Calculated properties

r²SCAN run on Y4CuS3 in Cmmm (remark: without scattering by electrons; metallic, and in good metals electrons carry most of the heat; the lattice part leaves out scattering by electrons, so may be too high) finished: κ_ph,a (300 K, r2SCAN BTE) = 13.38 W/mK, BTE-calculated b-direction phonon thermal conductivity κ_ph at 300 K in r2SCAN = 13.02 W/mK, κ_ph ∥ c (300 K, BTE, r2SCAN) = 13.92 W/mK, mean κ_lat at 300 K with no phonon–isotope scattering (r2SCAN phonon BTE) = 13.53 W/mK, largest principal value of the r2SCAN BTE lattice thermal conductivity tensor at 300 K = 13.92 W/mK
evGW0 run on Li5YS4 in C2/m finished: computed band gap E_g = 4.63 eV
G₀W₀@PBEsol run on V2WMo in Fm-3m, start: PBEsol finished: τ_e at 2 eV (G₀W₀, PBEsol starting point) = 14.1 fs, electron IMFP at 2 eV from PBEsol-based G0W0 = 5.9 nm, inelastic lifetime τ of 2 eV holes from PBEsol-based G0W0 = 4.3 fs, inelastic mean free path λ_h for holes at 2 eV from one-shot GW with a PBEsol starting point = 1.4 nm, electron IMFP at 5 eV from PBEsol-based G0W0 = 0.9 nm
r²SCAN run on cubic barium fluoride finished: density = 4.90 g/cm³, energy above the lowest-energy combination of other phases = -848 meV atom⁻¹, cohesive energy E_c = 5.45 eV atom⁻¹; vs measured: density 4.88 g/cm³ (single crystal), cohesive energy 5.31 eV per atom (heats of formation)
r2SCAN+rVV10 run on Sc5In2Bi2 in Cmce finished: computed band gap E_g = 0.00 eV
r²SCAN run on Sr2Pd3In in R-3m finished: Fermi velocity (RMS average) = 5.63 10⁵ m/s, intraband plasma frequency for a-axis polarisation = 3.69 eV, Drude plasma frequency for E ∥ b = 3.69 eV, Drude plasma frequency for E ∥ c = 4.47 eV
r2SCAN+rVV10 run on Zn4TeSe3 in Pmn21 finished: computed band gap E_g = 1.83 eV
r²SCAN run on Ga3VO7 in R3m finished: ion-clamped dielectric constant = 3.88, frequency of the lowest-lying optic mode at the zone centre = 37 cm^-1, maximum zone-center phonon frequency with LO-TO splitting = 1042 cm^-1
phonons alone in r2SCAN, at 300 K run on Sc4GaS3 in I4/mmm finished: electron MFP at 300 K from r²SCAN = 11.4 nm
r²SCAN run on Sc4ZrN5 in Immm finished: rigidity modulus = 174 GPa, E = 414 GPa
Boltzmann equation in r2SCAN run on Na4IrO4 in I4/m finished: fractional contribution of intermode tunnelling to κ_ph at T = 300 K from the phonon Boltzmann equation in r2SCAN = 5.99 %, mean fractional phonon linewidth at T = 300 K from r²SCAN Boltzmann transport calculations = 2.91 %
r2SCAN+U run on nickel metavanadate in C2/m finished: compression modulus = 65 GPa
r2SCAN+U run on PtVO4 in Cmmm finished: formation energy per atom = -1.62 eV atom⁻¹
r2SCAN+rVV10 run on Cu3NbTe2Se2 in Cmm2 finished: mean atomic volume = 23.9 Å3/atom
phonons at Γ and the response to a field (r2SCAN+D4) run on tetradymite-type Bi2Te2Se in R-3m, temperature: 600, carriers: holes, doping: 19 finished: static dielectric constant used in AMSET = 60.2, effective polar-mode energy E_po = 18 meV
r²SCAN run on CuPt-ordered GaAlAs2 in R3m, (11-20) surface finished: E_vac − E_VBM = 5.39 eV